| Compound | Space group | Case | Functional | Remark | Result |
|---|---|---|---|---|---|
| hexagonal MnCuGa | P6_3/mmc, #194 | gold-on-copper substitution, 1 in 12 | DFT (LDA) | - | density of states within about 0.4 eV of the Fermi energy 0.660 states/eV per atom; spin polarisation in the vicinity of the Fermi level -32.84 %; total spin moment ms of the cell 31.64 μ_B; highest spin magnetic moment among all atomic sites 2.677 μ_B |
| monoclinic Fe2Co2Al7 | C2/m, #12 | - | MVS | - | density of states within about 0.4 eV of the Fermi energy 0.423 states/eV per atom; spin polarisation in the vicinity of the Fermi level -44.82 %; highest spin magnetic moment among all atomic sites 2.219 μ_B |
| orthorhombic Nb4GaTe6Se2 | Imm2, #44 | neutral tellurium antisite on the niobium site (next to 3 Nb, 1 Se and 5 Te), 26-atom cell | hybrid DFT (HSE06) | - | density of states within about 0.4 eV of the Fermi energy 0.289 states/eV per atom |
| monoclinic SrLa3Pd4As4 | C2/m, #12 | - | DFT-PBEsol | - | density of states within about 0.4 eV of the Fermi energy 0.276 states/eV per atom; shear modulus (VRH average) 39.28 GPa; isotropic Young's modulus in the Voigt–Reuss–Hill (VRH) scheme 103.5 GPa; highest Gamma-point phonon wavenumber of the calculated cell 228.6 1/cm; mixing energy relative to LaPdAs and SrPdAs in the P63/mmc structure -11.98 meV atom⁻¹; Poisson's ratio (Voigt–Reuss–Hill average) 0.317 |
| 4Hb-TaS2 | - | zinc-on-tantalum substitution (site 2 of 2), 1 in 12 | HSE06+D3(BJ) | - | density of states within about 0.4 eV of the Fermi energy 0.367 states/eV per atom |
| tetragonal CaSc2In9 | P4/mmm, #123 | - | DFT (LDA) | - | density of states within about 0.4 eV of the Fermi energy 0.493 states/eV per atom |
| Hf6Zr2N | Fm-3m | Mo substituting for Hf, 1 in 24 | vdW-DF3-opt1 | - | density of states within about 0.4 eV of the Fermi energy 1.100 states/eV per atom |
| cubic NbCo5 | F-43m, #216 | molybdenum-on-niobium substitution, 1 in 4 | DFT (LDA) | - | density of states within about 0.4 eV of the Fermi energy 1.529 states/eV per atom; spin polarisation in the vicinity of the Fermi level -54.81 %; total spin moment ms of the cell 19.35 μ_B; highest spin magnetic moment among all atomic sites 1.489 μ_B |
| Nb2W2S7Te | P3m1 | Sb substituting for W (site 2 of 2), 1 in 6 | HSE06+D3(BJ) | doubtful: the cells may differ in a second way, such as a distortion that only some of them made, so their differences needn't come from the stated change | density of states within about 0.4 eV of the Fermi energy 0.400 states/eV per atom |
| beta-Mn-type Mo3Al2C | - | iron-on-molybdenum substitution, 1 in 12 | DFT-PBEsol | - | density of states within about 0.4 eV of the Fermi energy 0.648 states/eV per atom; spin polarisation in the vicinity of the Fermi level -4.88 %; total spin moment ms of the cell 1.898 μ_B; highest spin magnetic moment among all atomic sites 1.626 μ_B |
| tetragonal Zr3In | I4/mmm, #139 | neutral zirconium monovacancy (site 2 of 2), 36-atom cell | hybrid DFT (HSE06) | - | density of states within about 0.4 eV of the Fermi energy 0.753 states/eV per atom |
| trigonal Zr4V2C3N3 | P3m1, #156 | - | DFT (LDA) | - | density of states within about 0.4 eV of the Fermi energy 0.464 states/eV per atom; highest spin magnetic moment among all atomic sites 0.002 μ_B |
| AlB2-type MgB2 | - | tin-on-magnesium substitution, 1 in 24 | DFT (r2SCAN) | - | density of states within about 0.4 eV of the Fermi energy 0.208 states/eV per atom |
| rhombohedral InSnSb2 | R-3m, #166 | magnesium-on-indium substitution, 1 in 7 | DFT (r2SCAN) | - | density of states within about 0.4 eV of the Fermi energy 0.503 states/eV per atom |
| hexagonal Nb6CuAs2 | P-62m, #189 | - | DFT (LDA) | - | density of states within about 0.4 eV of the Fermi energy 0.803 states/eV per atom |
| trigonal V4In2CN | P-3m1, #164 | - | DFT-PBEsol | - | density of states within about 0.4 eV of the Fermi energy 0.761 states/eV per atom |